the gas-phase reaction Sn(tBu)(NMe2)3 + NH3 → Sn(NH2)(NMe2)3 + isobutane was studied in transition-state theory on ωB97M(2)//PBE0-D3(BJ) (remark: not checked against measurements; the barrier from the reactants' complex may be much higher), where its log10 of the pseudo-first-order rate constant in s⁻¹ at 100 Pa of co-reactant and 200 °C equals -19.6, its log10 of the pseudo-first-order rate constant in s⁻¹ at 100 Pa of co-reactant and 300 °C equals -15.7 and its log10 of the pseudo-first-order rate constant in s⁻¹ at 100 Pa of co-reactant and 400 °C equals -13.0. the gas-phase reaction RuCp(allyl)(CO) + H2 → Ru(allyl)H(CO) + CpH was studied in transition-state theory on PBE0-D3(BJ) (remark: not checked against measurements; the saddle lies below the separated products; oxidative addition wasn't searched), where its log10 of the pseudo-first-order rate constant in s⁻¹ at 100 Pa of co-reactant and 200 °C equals -16.2, its log10 of the pseudo-first-order rate constant in s⁻¹ at 100 Pa of co-reactant and 300 °C equals -12.6 and its log10 of the pseudo-first-order rate constant in s⁻¹ at 100 Pa of co-reactant and 400 °C equals -10.0. Within transition-state theory on r2SCAN-D4//PBE0-D3(BJ), the gas-phase reaction SiMe3(OEt) + H2O → SiMe2(OH)(OEt) + CH4 (remark: not checked against measurements; the barrier from the reactants' complex may be much higher) is found to have a log10 of the pseudo-first-order rate constant in s⁻¹ at 100 Pa of co-reactant and 200 °C of -16.7, a log10 of the pseudo-first-order rate constant in s⁻¹ at 100 Pa of co-reactant and 300 °C of -13.4 and a log10 of the pseudo-first-order rate constant in s⁻¹ at 100 Pa of co-reactant and 400 °C of -11.1. the gas-phase reaction Ga(tBu)3 + HF → Ga(tBu)2F + isobutane was studied in transition-state theory on ωB97M(2)//PBE0-D3(BJ) (remark: not checked against measurements; the barrier from the reactants' complex may be much higher), where its log10 of the pseudo-first-order rate constant in s⁻¹ at 100 Pa of co-reactant and 200 °C equals 1.2, its log10 of the pseudo-first-order rate constant in s⁻¹ at 100 Pa of co-reactant and 300 °C equals 1.5 and its log10 of the pseudo-first-order rate constant in s⁻¹ at 100 Pa of co-reactant and 400 °C equals 1.7. the gas-phase reaction TiCp(OMe)3 + NH3 → TiCp(NH2)(OMe)2 + MeOH was studied in transition-state theory on PBE0-D3(BJ) (remark: not checked against measurements; the barrier from the reactants' complex may be much higher), where its log10 of the pseudo-first-order rate constant in s⁻¹ at 100 Pa of co-reactant and 200 °C equals -5.9, its log10 of the pseudo-first-order rate constant in s⁻¹ at 100 Pa of co-reactant and 300 °C equals -4.5 and its log10 of the pseudo-first-order rate constant in s⁻¹ at 100 Pa of co-reactant and 400 °C equals -3.5. the gas-phase reaction Hf(NEtMe)4 + H2S → Hf(NEtMe)3(SH) + HNEtMe was studied in transition-state theory on ωB97M(2)//PBE0-D3(BJ) (remark: not checked against measurements; the barrier from the reactants' complex may be much higher), where its log10 of the pseudo-first-order rate constant in s⁻¹ at 100 Pa of co-reactant and 200 °C equals 0.9, its log10 of the pseudo-first-order rate constant in s⁻¹ at 100 Pa of co-reactant and 300 °C equals 1.0 and its log10 of the pseudo-first-order rate constant in s⁻¹ at 100 Pa of co-reactant and 400 °C equals 1.1. the gas-phase reaction Si(OMe)4 + HF → SiF(OMe)3 + MeOH was studied in transition-state theory on ωB97M(2)//PBE0-D3(BJ) (remark: not checked against measurements; the barrier from the reactants' complex may be much higher), where its log10 of the pseudo-first-order rate constant in s⁻¹ at 100 Pa of co-reactant and 200 °C equals -4.0, its log10 of the pseudo-first-order rate constant in s⁻¹ at 100 Pa of co-reactant and 300 °C equals -2.8 and its log10 of the pseudo-first-order rate constant in s⁻¹ at 100 Pa of co-reactant and 400 °C equals -2.0. the gas-phase reaction InBr3 + HF → InFBr2 + HBr was studied in transition-state theory on ωB97M(2)//ωB97M-V (remark: not checked against measurements; the saddle lies below the separated products; a lower saddle may have been missed; the barrier from the reactants' complex may be much higher), where its log10 of the pseudo-first-order rate constant in s⁻¹ at 100 Pa of co-reactant and 200 °C equals -0.5, its log10 of the pseudo-first-order rate constant in s⁻¹ at 100 Pa of co-reactant and 300 °C equals 0.5 and its log10 of the pseudo-first-order rate constant in s⁻¹ at 100 Pa of co-reactant and 400 °C equals 0.9. the gas-phase reaction SiH3Cl + H2O → SiH2Cl(OH) + H2 was studied in transition-state theory on CCSD(T)//PBE0-D3(BJ) (remark: not checked against measurements; the barrier from the reactants' complex may be much higher), where its log10 of the pseudo-first-order rate constant in s⁻¹ at 100 Pa of co-reactant and 200 °C equals -12.5, its log10 of the pseudo-first-order rate constant in s⁻¹ at 100 Pa of co-reactant and 300 °C equals -9.8 and its log10 of the pseudo-first-order rate constant in s⁻¹ at 100 Pa of co-reactant and 400 °C equals -7.8. the gas-phase reaction TeCl2 + NH3 → TeCl(NH2) + HCl was studied in transition-state theory on PBE0-D3(BJ) (remark: not checked against measurements; the saddle lies below the separated products; the barrier from the reactants' complex may be much higher), where its log10 of the pseudo-first-order rate constant in s⁻¹ at 100 Pa of co-reactant and 200 °C equals 1.0, its log10 of the pseudo-first-order rate constant in s⁻¹ at 100 Pa of co-reactant and 300 °C equals 1.2 and its log10 of the pseudo-first-order rate constant in s⁻¹ at 100 Pa of co-reactant and 400 °C equals 1.4. Within transition-state theory on ωB97M-V//PBE0-D3(BJ), the gas-phase reaction WCl6 + NH3 → WCl5(NH2) + HCl (remark: not checked against measurements; the barrier from the reactants' complex may be much higher) is found to have a log10 of the pseudo-first-order rate constant in s⁻¹ at 100 Pa of co-reactant and 200 °C of -5.3, a log10 of the pseudo-first-order rate constant in s⁻¹ at 100 Pa of co-reactant and 300 °C of -3.8 and a log10 of the pseudo-first-order rate constant in s⁻¹ at 100 Pa of co-reactant and 400 °C of -2.8. Within transition-state theory on ωB97M-V//PBE0-D3(BJ), the gas-phase reaction NiCl2 + SiH4 → NiHCl + SiH3Cl (remark: not checked against measurements; the saddle lies below the separated products; the program warned about an electronic state; oxidative addition wasn't searched) is found to have a log10 of the pseudo-first-order rate constant in s⁻¹ at 100 Pa of co-reactant and 200 °C of -1.9, a log10 of the pseudo-first-order rate constant in s⁻¹ at 100 Pa of co-reactant and 300 °C of -0.8 and a log10 of the pseudo-first-order rate constant in s⁻¹ at 100 Pa of co-reactant and 400 °C of 0.0.